DFT results

We ran hybrid DFT (HSE06) on a neutral interstitial C atom (C_i) in RuMnTiSi in #216 (32-atom cell) and found that its density of states within about 0.4 eV of the Fermi level is 0.083 states/eV per atom, its spin polarisation near the Fermi level is 31.41 %, its net spin moment of the cell is 6.003 μB and its largest spin moment on one atom is 2.696 μB.

When neutral Ti on the Si site (Ti_Si) (next to 5 Si, 1 Ti, 3 W and 1 Zr) in W2TiZrSi8 in #21 (24-atom cell) is calculated with AM05, the density of states within about 0.4 eV of the Fermi level is 0.354 states/eV per atom.

We ran BEEF-vdW on BiPS in Pnma and found that its density of states within about 0.4 eV of the Fermi level is 0.112 states/eV per atom.

When an In dopant on an Ag site (In_Ag) in Cu4AgTi3 in #25 (1 in 4) is calculated with DFT (r2SCAN), the density of states within about 0.4 eV of the Fermi level is 0.761 states/eV per atom.